{"compound": "a-In–Ga–Zn–O with cation ratio In:Ga:Zn = 3:2:1", "system": "H atom (of a hydroxyl; nearest O at 0.992 and 1.65 Å; its O has Zn at 2.01 Å (which has 4 O), Ga at 2.03 Å (5 O), Zn at 2.12 Å (4 O)) at interstitial H (charge +1; as a hydroxyl; nearest metals Ga at 2.4 Å, Zn at 2.4 Å, Zn at 2.6 Å, In at 2.6 Å and In at 2.7 Å)", "method": "HSE06 on r2SCAN geometries", "remark": "such values missed their lab check, which had only other elements; a learned potential made the glass", "²H C_Q [MHz]": 0.205, "asymmetry parameter of the nuclear quadrupole interaction": 0.06}
{"compound": "a-Ga-Zn-O (cation ratio Ga:Zn = 5:1)", "system": "H atom (of a hydroxyl; nearest O at 0.970 and 2.23 Å; its O has Ga at 1.87 Å (which has 5 O), Ga at 2.03 Å (4 O)) at interstitial H (charge -1; as a hydroxyl; nearest metals Ga at 2.4 Å, Ga at 2.6 Å, Ga at 2.7 Å, Zn at 3.0 Å and Ga at 3.2 Å)", "method": "HSE06 on r2SCAN geometries", "remark": "such values missed their lab check, which had only other elements; a learned potential made the glass; metals trap two of the electrons", "²H C_Q [MHz]": 0.283, "asymmetry parameter of the nuclear quadrupole interaction": 0.07}
{"compound": "a-In–Ga–Zn–O with cation ratio In:Ga:Zn = 1:4:1", "system": "H atom (neighbours Zn at 1.79 Å (which has 3 O), In at 1.90 Å (5 O); nearest O at 2.48 and 2.63 Å) at an O vacancy holding one H (charge -1; as H on metal; the missing O was bonded to 1 In, 1 Ga and 1 Zn; nearest metals Ga at 1.5 Å, In at 1.8 Å, Zn at 2.3 Å, In at 3.4 Å and Ga at 3.6 Å)", "method": "r²SCAN", "remark": "such values missed their lab check, which had only other elements; a learned potential made the glass; metals trap two of the electrons, and in HSE06 such forms are almost never as stable as charge +1", "²H C_Q [MHz]": 0.037, "asymmetry parameter of the nuclear quadrupole interaction": 0.83}
{"compound": "amorphous In-Ga oxide (In:Ga = 1:2)", "system": "H atom (neighbours Ga at 1.71 Å (which has 4 O), In at 2.04 Å (5 O), In at 2.34 Å (5 O); nearest O at 2.40 and 2.41 Å) at an O vacancy holding one H (charge +1; as H on metal; the missing O was bonded to 3 In and 1 Ga; nearest metals Ga at 1.9 Å, In at 2.1 Å, In at 2.3 Å, In at 2.7 Å and In at 3.6 Å)", "method": "r²SCAN", "remark": "such values missed their lab check, which had only other elements; a learned potential made the glass", "²H C_Q [MHz]": 0.043, "asymmetry parameter of the nuclear quadrupole interaction": 0.67}
{"compound": "a-In–Ga–Zn–O with cation ratio In:Ga:Zn = 2:1:3", "system": "H atom (neighbours Zn at 1.75 Å (which has 3 O), In at 2.12 Å (5 O), Zn at 2.15 Å (4 O); nearest O at 2.75 and 2.92 Å) at an O vacancy holding one H (charge -1; as H on metal; the missing O was bonded to 1 In and 3 Zn; nearest metals Zn at 2.0 Å, Zn at 2.2 Å, In at 2.2 Å, Zn at 2.4 Å and Zn at 3.2 Å)", "method": "r²SCAN", "remark": "such values missed their lab check, which had only other elements; a learned potential made the glass; it may ionize in a larger cell; metals trap two of the electrons, and in HSE06 such forms are almost never as stable as charge +1", "²H C_Q [MHz]": 0.033, "asymmetry parameter of the nuclear quadrupole interaction": 0.71}
{"compound": "amorphous In-Ga-Zn oxide (In:Ga:Zn = 2:3:1)", "system": "H atom (neighbours Ga at 1.63 Å (which has 4 O); nearest O at 2.48 and 2.64 Å) at an O vacancy holding one H (charge -1; as H on metal; the missing O was bonded to 1 In, 2 Ga and 1 Zn; nearest metals Ga at 1.6 Å, Ga at 1.8 Å, Zn at 2.5 Å, In at 2.8 Å and Ga at 3.3 Å)", "method": "LAK on r2SCAN geometries", "remark": "such values missed their lab check, which had only other elements; a learned potential made the glass; metals trap two of the electrons, and in HSE06 such forms are almost never as stable as charge +1", "²H C_Q [MHz]": 0.057, "asymmetry parameter of the nuclear quadrupole interaction": 0.11}
{"compound": "a-In–Ga–Zn–O with cation ratio In:Ga:Zn = 5:1:6", "system": "H atom (neighbours Zn at 1.68 Å (which has 3 O), Zn at 1.77 Å (4 O); nearest O at 2.55 and 2.73 Å; H at 1.73 Å) at two interstitial H from a split H2 (charge 0; as one H on metal and a hydroxyl; the metals nearest to either H are Zn at 1.7 Å, Zn at 1.8 Å, In at 2.7 Å, Zn at 2.7 Å and Zn at 2.7 Å)", "method": "r²SCAN", "remark": "such values missed their lab check, which had only other elements; a learned potential made the glass", "²H C_Q [MHz]": 0.044, "asymmetry parameter of the nuclear quadrupole interaction": 0.82}
{"compound": "a-In-Ga-O (cation ratio In:Ga = 1:5)", "system": "H atom (neighbours Ga at 1.54 Å (which has 3 O), Ga at 2.02 Å (3 O); nearest O at 2.39 and 2.56 Å) at an O vacancy holding one H (charge -1; as H on metal; the missing O was bonded to 1 In and 2 Ga; nearest metals Ga at 1.6 Å, Ga at 2.0 Å, In at 2.2 Å, Ga at 3.3 Å and Ga at 3.3 Å)", "method": "LAK on r2SCAN geometries", "remark": "such values missed their lab check, which had only other elements; a learned potential made the glass; metals trap two of the electrons, and in HSE06 such forms are almost never as stable as charge +1", "²H C_Q [MHz]": 0.101, "asymmetry parameter of the nuclear quadrupole interaction": 0.04}
{"compound": "a-Ga-Zn-O (cation ratio Ga:Zn = 2:1)", "system": "H atom (neighbours Ga at 1.52 Å (which has 3 O); nearest O at 2.58 and 2.83 Å; H at 2.05 Å) at an O vacancy holding two H (charge 0; as two H on metals; the missing O was bonded to 3 Ga; nearest metals Ga at 1.8 Å, Ga at 2.1 Å, Ga at 2.2 Å, Zn at 3.4 Å and Ga at 3.5 Å)", "method": "HSE06 on r2SCAN geometries", "remark": "such values missed their lab check, which had only other elements; a learned potential made the glass", "²H C_Q [MHz]": 0.085, "asymmetry parameter of the nuclear quadrupole interaction": 0.05}
{"compound": "a-In-Ga-O (cation ratio In:Ga = 3:1)", "system": "H atom (neighbours In at 1.97 Å (which has 4 O), In at 2.01 Å (5 O), In at 2.40 Å (5 O); nearest O at 2.60 and 2.66 Å) at an O vacancy holding one H (charge -1; as H on metal; the missing O was bonded to 4 In; nearest metals In at 2.0 Å, In at 2.3 Å, In at 2.3 Å, In at 2.3 Å and In at 3.6 Å)", "method": "LAK on r2SCAN geometries", "remark": "such values missed their lab check, which had only other elements; a learned potential made the glass; it may ionize in a larger cell; metals trap two of the electrons, and in HSE06 such forms are almost never as stable as charge +1", "²H C_Q [MHz]": 0.027, "asymmetry parameter of the nuclear quadrupole interaction": 0.59}
{"compound": "amorphous In-Zn oxide (In:Zn = 1:5)", "system": "H atom (neighbours Zn at 1.76 Å (which has 3 O), Zn at 1.78 Å (3 O), Zn at 1.88 Å (3 O); nearest O at 2.70 and 2.79 Å) at an O vacancy holding one H (charge -1; as H on metal; the missing O was bonded to 4 Zn; nearest metals Zn at 1.9 Å, Zn at 1.9 Å, Zn at 2.0 Å, Zn at 2.5 Å and In at 3.0 Å)", "method": "LAK on r2SCAN geometries", "remark": "such values missed their lab check, which had only other elements; a learned potential made the glass; it may ionize in a larger cell; metals trap two of the electrons, and in HSE06 such forms are almost never as stable as charge +1", "²H C_Q [MHz]": 0.039, "asymmetry parameter of the nuclear quadrupole interaction": 0.79}
{"compound": "a-In–Ga–Zn–O with cation ratio In:Ga:Zn = 1:2:1", "system": "H atom (of a hydroxyl; nearest O at 0.969 and 2.73 Å; its O has Ga at 1.88 Å (which has 4 O), Zn at 2.07 Å (4 O)) at interstitial H (charge -1; as a hydroxyl; nearest metals Ga at 2.4 Å, Zn at 2.6 Å, In at 3.0 Å, Ga at 3.1 Å and Ga at 3.5 Å)", "method": "HSE06 on r2SCAN geometries", "remark": "such values missed their lab check, which had only other elements; a learned potential made the glass; it may ionize in a larger cell; metals trap two of the electrons, and in HSE06 such forms are almost never as stable as charge +1", "²H C_Q [MHz]": 0.296, "asymmetry parameter of the nuclear quadrupole interaction": 0.07}
{"compound": "amorphous In-Ga-Zn oxide (In:Ga:Zn = 1:1:2)", "system": "H atom (of a hydroxyl; nearest O at 1.008 and 1.65 Å; its O has Zn at 1.90 Å (which has 4 O), Zn at 2.06 Å (4 O), In at 2.32 Å (6 O)) at interstitial H (charge +1; as a hydroxyl; nearest metals Zn at 2.4 Å, Zn at 2.6 Å, Zn at 2.8 Å, Ga at 2.9 Å and In at 3.0 Å)", "method": "HSE06 on r2SCAN geometries", "remark": "such values missed their lab check, which had only other elements; a learned potential made the glass; includes a lasting rearrangement of the glass", "²H C_Q [MHz]": 0.177, "asymmetry parameter of the nuclear quadrupole interaction": 0.02}
{"compound": "a-Ga-Zn-O (cation ratio Ga:Zn = 1:5)", "system": "H atom (of a hydroxyl; nearest O at 1.003 and 1.69 Å; its O has Zn at 1.92 Å (which has 4 O), Zn at 2.08 Å (5 O), Zn at 2.09 Å (4 O)) at interstitial H (charge +1; as a hydroxyl; nearest metals Zn at 2.5 Å, Zn at 2.6 Å, Zn at 2.6 Å, Zn at 2.7 Å and Zn at 2.7 Å)", "method": "r²SCAN", "remark": "such values missed their lab check, which had only other elements; a learned potential made the glass; includes a lasting rearrangement of the glass", "²H C_Q [MHz]": 0.187, "asymmetry parameter of the nuclear quadrupole interaction": 0.03}
{"compound": "a-In-Zn-O (cation ratio In:Zn = 1:3)", "system": "H atom (neighbours Zn at 1.58 Å (which has 3 O); nearest O at 2.69 and 2.85 Å) at an O vacancy holding one H (charge -1; as H on metal; the missing O was bonded to 2 In and 2 Zn; nearest metals Zn at 2.1 Å, In at 2.2 Å, In at 2.3 Å, Zn at 2.8 Å and Zn at 3.0 Å)", "method": "r²SCAN", "remark": "such values missed their lab check, which had only other elements; a learned potential made the glass; it may ionize in a larger cell; metals trap two of the electrons, and in HSE06 such forms are almost never as stable as charge +1", "²H C_Q [MHz]": 0.064, "asymmetry parameter of the nuclear quadrupole interaction": 0.06}
{"compound": "a-In–Ga–Zn–O with cation ratio In:Ga:Zn = 1:3:6", "system": "H atom (of a hydroxyl; nearest O at 0.995 and 1.65 Å; its O has Zn at 1.96 Å (which has 5 O), Ga at 2.07 Å (4 O), Zn at 2.09 Å (4 O)) at interstitial H (charge -1; as a hydroxyl; nearest metals Zn at 2.4 Å, In at 2.6 Å, Ga at 2.6 Å, Ga at 2.6 Å and Zn at 2.7 Å)", "method": "HSE06 on r2SCAN geometries", "remark": "such values missed their lab check, which had only other elements; a learned potential made the glass; metals trap two of the electrons, and in HSE06 such forms are almost never as stable as charge +1", "²H C_Q [MHz]": 0.200, "asymmetry parameter of the nuclear quadrupole interaction": 0.05}
{"compound": "amorphous In-Ga-Zn oxide (In:Ga:Zn = 2:1:2)", "system": "H atom (of a hydroxyl; nearest O at 0.993 and 1.68 Å; its O has Zn at 2.06 Å (which has 4 O), In at 2.17 Å (6 O), In at 2.36 Å (4 O)) at interstitial H (charge -1; as a hydroxyl; nearest metals In at 2.6 Å, Zn at 2.6 Å, Zn at 2.6 Å, In at 2.7 Å and In at 2.8 Å)", "method": "HSE06 on r2SCAN geometries", "remark": "such values missed their lab check, which had only other elements; a learned potential made the glass; it may ionize in a larger cell; metals trap two of the electrons, and in HSE06 such forms are almost never as stable as charge +1", "²H C_Q [MHz]": 0.210, "asymmetry parameter of the nuclear quadrupole interaction": 0.02}
{"compound": "a-In–Ga–Zn–O with cation ratio In:Ga:Zn = 4:2:3", "system": "H atom (neighbours Zn at 1.58 Å (which has 3 O), Ga at 1.76 Å (4 O); nearest O at 2.35 and 2.44 Å) at an O vacancy with one H 3.7 Å away (charge -1; as H on metal; the missing O was bonded to 1 In, 1 Ga and 2 Zn; the metals nearest to the vacant site are Zn at 1.6 Å, In at 2.0 Å, In at 2.2 Å, Zn at 2.3 Å and Ga at 3.0 Å)", "method": "LAK on r2SCAN geometries", "remark": "such values missed their lab check, which had only other elements; a learned potential made the glass; it may ionize in a larger cell; metals trap two of the electrons, and in HSE06 such forms are almost never as stable as charge +1", "²H C_Q [MHz]": 0.091, "asymmetry parameter of the nuclear quadrupole interaction": 0.20}
{"compound": "amorphous In2O3", "system": "H atom (neighbours In at 1.82 Å (which has 4 O), In at 2.13 Å (5 O), In at 2.44 Å (4 O); nearest O at 2.79 and 2.81 Å) at an O vacancy holding two H (charge +2; as one H on metal and a hydroxyl; the missing O was bonded to 4 In; nearest metals In at 2.0 Å, In at 2.3 Å, In at 2.4 Å, In at 2.9 Å and In at 4.0 Å)", "method": "HSE06 on r2SCAN geometries", "remark": "such values missed their lab check, which had only other elements; a learned potential made the glass", "²H C_Q [MHz]": 0.042, "asymmetry parameter of the nuclear quadrupole interaction": 0.47}
{"compound": "a-In-Zn-O (cation ratio In:Zn = 2:1)", "system": "H atom (of a hydroxyl; nearest O at 0.974 and 1.84 Å; its O has Zn at 1.91 Å (which has 4 O), In at 2.29 Å (6 O)) at an O vacancy holding two H (charge +2; as one H on metal and a hydroxyl; the missing O was bonded to 4 In; nearest metals In at 2.1 Å, In at 2.3 Å, In at 2.3 Å, In at 2.7 Å and Zn at 3.7 Å)", "method": "HSE06 on r2SCAN geometries", "remark": "such values missed their lab check, which had only other elements; a learned potential made the glass", "²H C_Q [MHz]": 0.262, "asymmetry parameter of the nuclear quadrupole interaction": 0.08}
{"compound": "amorphous Ga-Zn oxide (Ga:Zn = 1:2)", "system": "H atom (neighbours Zn at 1.60 Å (which has 3 O), Zn at 1.78 Å (2 O); nearest O at 2.85 and 2.91 Å) at an O vacancy holding two H (charge 0; as two H on metals; the missing O was bonded to 4 Zn; nearest metals Zn at 1.6 Å, Zn at 1.8 Å, Zn at 2.3 Å, Zn at 2.6 Å and Zn at 3.4 Å)", "method": "HSE06 on r2SCAN geometries", "remark": "such values missed their lab check, which had only other elements; a learned potential made the glass", "²H C_Q [MHz]": 0.064, "asymmetry parameter of the nuclear quadrupole interaction": 0.37}
{"compound": "a-InGaZnO4 (cooling rate 270 K/ps)", "system": "H atom (of a hydroxyl; nearest O at 0.984 and 1.76 Å; its O has Zn at 1.97 Å (which has 4 O), Zn at 2.06 Å (4 O), Ga at 2.10 Å (5 O)) at interstitial H (charge +1; as a hydroxyl; nearest metals Zn at 2.3 Å, Zn at 2.5 Å, Ga at 2.7 Å, Ga at 3.0 Å and In at 3.0 Å)", "method": "LAK on r2SCAN geometries", "remark": "such values missed their lab check, which had only other elements; a learned potential made the glass", "²H C_Q [MHz]": 0.235, "asymmetry parameter of the nuclear quadrupole interaction": 0.06}